Simulation summary

1. CaCu4In (space group #216), averaged over orientations, single crystal with fully diffuse surfaces: r2SCAN + a Boltzmann size-effect model (remark: not checked against measurements; its bulk resistivity comes from a calculation that missed its lab check) line resistivity at 295 K (5 nm CD, aspect ratio 1) 38.9 μΩ·cm, line resistivity at 295 K (10 nm CD, aspect ratio 1) 26.4 μΩ·cm, line resistivity at 295 K (20 nm CD, aspect ratio 1) 20.1 μΩ·cm, line resistivity at 295 K (50 nm CD, aspect ratio 1) 16.5 μΩ·cm
2. MeOH adsorbed on bare GaAs(110), coverage 0.74 per nm², intact: RPBE-D3//r2SCAN+rVV10 (remark: the same calculation in r2SCAN+rVV10 missed its lab check) adsorption energy E_ads (negative = exothermic) -0.75 eV
3. wurtzite AlN (space group P63mc), C on Al's site, charge +1, no free-carrier scattering, 1e20 defects/cm³: PBEsol (partly with r2SCAN force constants) + T-matrix and Boltzmann transport (remark: the same calculation in r2SCAN missed its lab check on dopants that give free carriers) mean inverse phonon lifetime at 2 THz from the defect mass difference alone 0.039 ns⁻¹, mean inverse phonon lifetime at 3 THz from the defect mass difference alone 0.19 ns⁻¹, mean inverse phonon lifetime at 4 THz from the defect mass difference alone 0.60 ns⁻¹, mean inverse phonon lifetime at 6 THz from the defect mass difference alone 3.3 ns⁻¹, mean inverse phonon lifetime at 8 THz from the defect mass difference alone 19 ns⁻¹, mean inverse phonon lifetime at 12 THz from the defect mass difference alone 62 ns⁻¹
4. ZrI adsorbed on Si-terminated ZrSi2(021) (axes c < a < b): rev-vdW-DF2 (remark: this method missed its lab check) energy of formation from Zr(s), HI(g) and H2(g) -2.74 eV
5. Si_Al at the 180° (10-10) domain wall in wurtzite AlN, the zigzag inversion boundary IDB*, at +2% biaxial strain across the polar axis, charge +1, one defect per 93 Å² of wall: LDA on r2SCAN+rVV10 geometries (remark: not checked against measurements; uncorrected for its images' field, which can attract the wall) defect-to-DW binding energy (positive means attraction) 0.076 eV, magnitude of the defect energy difference between the two domains 0.000 eV
6. surface reaction RhF6(ads) + AlCl3(ads) → RhF5(ads) + AlCl3F(ads) on Al/Rh-terminated RhAl(110): optB88-vdW//rev-vdW-DF2 (remark: the same calculation in rev-vdW-DF2 missed its lab check; only an estimate, as no saddle converged; the top lies below the separated reactants or products) energy barrier measured from the isolated adsorbed reactants -1.67 eV
7. gas-phase negative ion formation via e⁻ + CF3COF → CF3CO + F⁻, parent molecule: trifluoroacetyl fluoride: CCSD(T)//ωB97X-D3(BJ) (remark: not checked against measurements) thermodynamic threshold (T = 0 K) 1.71 eV
8. SiOCH model surface of methylated a-SiO2 (2.8 Si-CH3/nm², 1.4 OH/nm²), reaction C4H10O3P* + H2 → BuPO3H2 + H* at a full inhibitor layer of butylphosphonic acid (bound by BuPO3H2 + OH* → PC4H10O3* + H2O; 0.7 per nm²), 1.45 nm² cell: r2SCAN+rVV10 (remark: one patch of a glass that a learned potential made; the slab may have a lower form) Bader partial charge on the reacting Si atom in the transition-state structure 3.30 e
9. gaseous GeI2: PBE0-D3(BJ) dipole moment 1.55 D, HOMO level -7.33 eV, calculated H-L gap 4.00 eV, zero-point vibrational energy (ZPVE) 3.2 kJ/mol, standard entropy S° at 298 K 332 J/(mol K), ω of the strongest IR band (harmonic) 232 1/cm
10. hafnium metal (space group #194), 1/3[-1-123](11-22) slip: DFT-r2SCAN length of the slip vector, b 5.975 Å
11. O* on Ru(0001) with 11.8 pre-adsorbed O* per nm², 1.02 nm² cell: RPBE//rev-vdW-DF2 (remark: the same calculation in rev-vdW-DF2 missed its lab check on clean surfaces) E_f (vs. H2O(g), H2(g)) 0.99 eV, adsorption energy relative to that on the clean surface (positive = destabilized) 1.17 eV
12. oxygen vacancy close to the interface between amorphous Al2O3 and (-201) β-Ga2O3, 0.8 Å into the β-Ga2O3 from interface 2, at a site bonded to 3 Ga: DFT-HSE06 (remark: one site in one model; a metastable level; includes a wider rearrangement of the stack; this method missed its lab check; includes rebonding) vertical level above valence band of β-Ga2O3 (charge +1 to +2) 1.12 eV, ionic relaxation energy in charge state +2 after a vertical transition from charge state +1 2.56 eV, ΔQ = (Σ mi ΔR_i²)^½ between charge states +2 and +1 12.8 amu^½ Å
13. monoclinic HfO2, space group P21/c, clamped to the polar phase's (101) plane at +2% biaxial strain, in its own lowest orientation: r2SCAN+rVV10 average Bader charge of Hf 2.72 e, average Bader charge of O -1.36 e
14. wurtzite gallium(III) nitride, (B_{Ga} + V_{Ga}) complex, charge -3, C1 symmetry, local vibrational mode: the 5th highest of 6 found about its light atoms, in a phonon gap: DFT-r2SCAN (remark: its lab check passed, but had no case like this; the defect has a further local mode, which wasn't calculated; further local modes may be missing) harm. freq. 472 1/cm, harmonic LVM frequency for ¹⁰B instead of ¹¹B at the defect B site 480 1/cm
15. Ni(CO)2* fragmentation step giving Ni(CO)* + CO* on an Ni(111) slab: r2SCAN+rVV10//rev-vdW-DF2 (remark: the same calculation in rev-vdW-DF2 missed its lab check) activation energy from the adsorbed reactant 0.20 eV
16. wurtzite Al0.75Sc0.25N with Lu on 4.17% of the cation sites, stress-free, one quasi-random Al34Sc12Lu2N48 cell, single domain: DFT-HSE06 (remark: not checked against measurements) elastic constant C11 319 GPa, elastic constant C12 146 GPa, elastic constant C13 130 GPa, elastic constant C33 236 GPa, elastic constant C44 104 GPa
17. reaction Ni(dmap)2* + H* → Ni(dmap)* + Hdmap* on Ni/Si-terminated NiSi(111), Hdmap: 1-dimethylamino-2-propanol, dmap: 1-dimethylamino-2-propoxide: harmonic transition-state theory on rev-vdW-DF2 (remark: this method missed its lab check on barriers; the saddle is only one stage's, and another may be higher; DFT didn't follow the whole path) log10 of the forward rate constant in site⁻¹ s⁻¹ at 200 °C and unit coverages 2.9, log10 of the forward rate constant in site⁻¹ s⁻¹ at 300 °C and unit coverages 4.7, log10 of the forward rate constant in site⁻¹ s⁻¹ at 400 °C and unit coverages 6.0, base-10 logarithm of the per-site reverse rate constant in s⁻¹ at 300 °C and unit coverages -11.5
18. an O vacancy with added S near the interface of amorphous Al2O3 on amorphous InGaZnO4, 2.0 Å into the amorphous Al2O3 from interface 1: HISS (remark: one site in one model; a lower structure may be missing; not checked against measurements) detachment energy of sulfur as a free atom, with the charge state staying at +2 2.47 eV, binding energy of S relative to a free S atom (positive if bound), Fermi level at the VBM of amorphous InGaZnO4 2.47 eV, dissociation energy for release of a free S atom, EF at midgap of a-InGaZnO4 2.47 eV, binding energy with respect to atomic S (positive = exothermic binding) at EF = EC of amorphous InGaZnO4 4.24 eV
19. zincblende carborundum, point defect Gd_{Si}: DFT-HSE06 (remark: not checked against measurements; 4f levels left out) donor level (+1/0) above Ev 0.36 eV, donor level (+1/0) below Ec 1.86 eV, acceptor level (0/-1) above Ev 1.00 eV, acceptor level (0/-1) below Ec 1.22 eV
20. TiN (space group Fm-3m), free-standing 0.64 nm thick (100) film, 3 atomic layers, with 5.6 Cl atoms/nm² adsorbed in an ordered layer on the top face: RPBE on rescaled r2SCAN geometries (remark: not checked against measurements) energy of adsorption per chlorine atom from 1/2 Cl2, negative when bound, neglecting zero-point vibrations -1.88 eV
21. Si(nPr)Cl3 adsorbed on amorphous Si2N2O with 1.7 NH2, 3.4 OH and 3.4 NH per nm², coverage 0.85 per nm², intact: r2SCAN+rVV10 (remark: one small patch, and a learned potential made the glass; the surface is metastable, as it has a lower form) net QTAIM charge of the adsorbate 0.01 e, vacuum-level change caused by the adsorbate 0.09 eV
22. gaseous CoMe(CO)4, name: tetracarbonyl(methyl)cobalt: ωB97M-V//ωB97X-D3(BJ) energy change of the cation on relaxation from the neutral geometry -0.88 eV
23. zinc blende Ga0.75Sc0.25N with In on 2.08% of the cation sites, stress-free, one quasi-random Ga35Sc12InN48 cell: DFT (LDA) (remark: not checked against measurements) energy relative to the wurtzite phase 48.3 meV per formula unit
24. β-Si3N4 (0001) with surface densities of 6.0 nm⁻² for NH2 and 6.0 nm⁻² for NH, surface N atom (bonded to 2 H and Si, and to In of the adsorbate; donating an H bond to N; level with the adsorbate-free surface's top heavy atom) beside the adsorbed product of the step N-H* + InMe3 → N-InMe2* + CH4, coverage 0.67 per nm²: HSE06 ΔSCF on r2SCAN+rVV10 geometries (remark: its lab check passed, but had no case like this; the product may have lower forms) N 1s BE (vs. E_vac of the adsorbate-free surface, one-point calibration to experiment) 402.54 eV, ΔBE(N 1s) vs. the substrate peak 2.11 eV